First-principles data

EV93 predicts that Hf2Cr2AlC3 [P63/mmc] has a total magnetic moment per atom of 0.45 μB per atom.